K3LaSb2O6 (P-3m1) | r2SCAN | energy offset between the first and second valence bands: 0.45 eV